{"formula": "pristine amorphous Al₂O₃", "case": "etch step *AlBr + HBr(g) → *AlBr-Br + H (on 1 Br) (HBr splitting its H-Br bond; once the site has reacted with 1 HBr), r(Al–O) 1.71, 1.79 and 1.82 Å, r(Al–Br) 2.27 Å in the initial state, 1.11 nm² cell", "xc": "r²SCAN+rVV10", "remark": "not checked against measurements; one patch of a glass that a learned potential made", "binding energy of the reactant to the surface (negative if bound) [eV]": -0.61}
{"formula": "HfF4(100)", "case": "ligand transfer F* + Al(C2H5)3 → C2H5* + AlF(C2H5)2, which hands C2H5 to a top Hf atom (originally bonded to 6 F), 1.52 nm² cell", "xc": "RPBE//r²SCAN+rVV10", "remark": "not checked against measurements", "initial-state adsorption energy E_ads (negative values indicate binding) [eV]": 0.21, "energy of reaction between the separated reactants and the separated products [eV]": 0.33, "reaction energy from the separated reactants to the adsorbed products, before desorption [eV]": -0.17, "E_des of the gaseous product [eV]": 0.50, "energy of the separated products relative to the separated reactants, in the most stable surface configuration found [eV]": 0.46}
{"formula": "non-crystalline GaF₃", "case": "ligand transfer F* + SiHCl(CH3)2 → Cl* + SiHF(CH3)2, which hands Cl to a top Ga atom (originally bonded to 5 F), surface unit cell of 1.39 nm²", "xc": "ωB97M-V//r²SCAN+rVV10", "remark": "not checked against measurements; one site of one small amorphous model", "initial-state adsorption energy E_ads (negative values indicate binding) [eV]": -0.60, "energy of reaction between the separated reactants and the separated products [eV]": -0.78, "reaction energy from the separated reactants to the adsorbed products, before desorption [eV]": -1.33, "E_des of the gaseous product [eV]": 0.55}
{"formula": "hydroxylated α-cristobalite SiO₂(101) with 4.9 single silanols per nm²", "case": "reaction O-Cu(dmap)* + HCOOH → O-Cu(O2CH)* + Hdmap (co-reactant's ligand exchange; following O-H* + Cu(dmap)2 → O-Cu(dmap)* + Hdmap; the grafted Cu is bonded to one O and one OH of the surface; dmap = 1-dimethylamino-2-propoxo), surface cell area 1.63 nm²", "xc": "HSE06-D3(BJ)//r²SCAN+rVV10", "remark": "not checked against measurements; the reference surface relaxed to a lower form", "binding energy before reaction (negative if bound) [eV]": -0.89, "ΔE_rxn from the separated reactants to the separated products, at the most favourable site found [eV]": 0.80}